oxygen interstitial in a-Ga₂O₃, site that forms a peroxide in charge state 0, with O–Ga bond lengths of 1.86 and 2.16 Å for one O and 1.90 and 2.16 Å for the other, EF at the CBM, referenced to ½O₂ / DD-PBE0 (remark: a learned potential made the glass; not checked against measurements, and a related check on crystals missed; a single hole may be bound too weakly; one site in one model) / formation energy (charge -1) -0.34 eV
GaN (wurtzite), Y content 33.3% of cation sites, (0001) film, in-plane biaxial strain -2%, a single quasi-random Ga₃₂Y₁₆N₄₈ configuration, best (lowest) unconstrained path found for reversing P in 48 f.u. / GGA-PBEsol (remark: not checked against measurements) / switching barrier 50.3 meV per formula unit
the reaction CHNH2* → CHNH* + H* on N-terminated ε-TaN(10-11) / harmonic transition-state theory on RPBE//rev-vdW-DF2 / log10 of the forward rate constant in s⁻¹ (200 °C) 4.6 / log10 of the forward rate constant in s⁻¹ (300 °C) 6.0 / log10 of the forward rate constant in s⁻¹ (400 °C) 7.0 / log10 of the backward rate constant in s⁻¹ (300 °C, per site at unit coverages) -4.5
H-covered In₀.₅Ga₀.₅P(001), 2×2 reconstructed, reaction GaCH3(g) + H* → GaH(CH3)* (insertion in a surface bond) at a surface P atom, every dimer bearing a single H, lateral cell area of 1.28 nm² / transition-state theory on rev-vdW-DF2//r2SCAN+rVV10 (remark: not checked against measurements; one random arrangement of the alloy) / log10 of the rate of crossing the barrier in s⁻¹ (from the gas at 1 Torr, per free site, 400 °C) 3.4 / log10 of the rate of crossing the barrier in s⁻¹ (from the gas at 1 Torr, per free site, 550 °C) 3.2 / log10 of the rate of crossing the barrier in s⁻¹ (from the gas at 1 Torr, per free site, 700 °C) 3.2 / log10 of the rate constant of crossing the barrier in s⁻¹ (from the adsorbed state, 400 °C) 8.7 / log10 of the rate constant of crossing the barrier in s⁻¹ (from the adsorbed state, 550 °C) 9.4 / log10 of the rate constant of crossing the barrier in s⁻¹ (from the adsorbed state, 700 °C) 9.8
reaction of the OH⁻ anion with Si(OH)₂F–OSiH₃ (model compound for SiO₂) that cleaves the Si–O linkage in water, 3 extra explicit H2O, [etchant] = 1 M, associative alternative to the lowest pathway found / DLPNO-CCSD(T)/CBS//B3LYP-D4 plus ωB97M-V/SMD solvation (remark: this method missed its lab check) / Gibbs energy barrier at 25 °C (largest rise from the reactants or any minimum reached first) 67.1 kJ/mol
gaseous Zn(OSiMe3)2 / PBE0-D3(BJ) / Zn-O distance (centre to ligand) 1.741 Å / intrinsic atomic orbital charge on the central Zn 1.45 e / Bader charge on the central Zn 1.26 e
bare TiN(100) vs. a-SiO₂, σ(OH) = 4.1 nm⁻², initial uptake of tricarbonyl(trimethylenemethane)ruthenium after the inhibitor trimethoxy(propyl)silane (100 Pa; a full layer wherever it stays), precursor gas at 10 Pa / transition-state theory on optB88-vdW//r2SCAN+rVV10 (no better than guessing on published processes) (remark: r2SCAN+rVV10 missed its lab check on sticking probabilities; first steps on ideal surfaces, not a film's selectivity; one patch of a glass that a learned potential made; the limits are for a further step that takes 1 s or no time; the reference surface relaxed to a lower form; the slab has a lower form; this approach missed its lab check on selectivity) / lower limit of log10 of the uptake rate on TiN(100) over that on SiO2 (150 °C) -13.6 / lower limit of log10 of the uptake rate on TiN(100) over that on SiO2 (250 °C) 11.3 / lower limit of log10 of the uptake rate on TiN(100) over that on SiO2 (350 °C) 7.6 / upper limit of log10 of the uptake rate on TiN(100) over that on SiO2 (150 °C) -0.6 / upper limit of log10 of the uptake rate on TiN(100) over that on SiO2 (250 °C) 15.5 / upper limit of log10 of the uptake rate on TiN(100) over that on SiO2 (350 °C) 12.9
Si-C cleavage by HF(aq) in Si(OH)₂F-CH₂SiH₃ (cluster model for SiC or SiCO), with 3 extra explicit solvent waters and 1 molar etchant, a second alternative (associative) to the lowest-lying pathway found / DLPNO-CCSD(T)/CBS//B3LYP-D4 plus ωB97M-V/SMD solvation (remark: this method missed its lab check) / Gibbs energy barrier at 25 °C (largest rise from the reactants or any minimum reached first) 163.6 kJ/mol
4H-SiC, defect pair of B at the C position and interstitial H, 4H polytype, charge 0, Cs symmetry, atom: the defect's H, with 1 B and 2 Si as neighbours / r²SCAN / single-atom (Einstein) wavenumber (stiffest axis, with all other atoms held) 2486 cm-1 / single-atom (Einstein) wavenumber (middle axis, with all other atoms held) 1515 cm-1 / single-atom (Einstein) wavenumber (softest axis, with all other atoms held) 303 cm-1
Al(N(CH₃)₂)I(ad) dissociation to AlI(ad) + N(CH₃)₂(ad) over Al₃Ta(110) with Al termination / harmonic transition-state theory on rev-vdW-DF2 (remark: this method missed its lab check on barriers) / log10 of the forward rate constant in s⁻¹ (200 °C) 1.3 / log10 of the forward rate constant in s⁻¹ (300 °C) 3.4 / log10 of the forward rate constant in s⁻¹ (400 °C) 4.9
iridium silicide (IrSi) (Pnma), suspended 0.42 nm diameter [001]-oriented nanowire, 6 atoms per unit cell, composition Ir₃Si₃ / RPBE on rescaled r2SCAN geometries (remark: partly reconstructed from the ideal cut) / density of states at the Fermi level (broadened, with the Fermi level inside its gap) 0.0475 states/(eV atom)
AlMe2Cl adsorbed on GaN(10-10), with one F on each top Ga and one H on each top N, non-dissociative adsorption, θ = 1.01 nm⁻² / ωB97M-V//r2SCAN+rVV10 (remark: not checked against measurements; at best metastable, as a reacted form is lower in r2SCAN+rVV10) / adsorption energy (against half a free [AlMe2Cl]2 molecule) -0.73 eV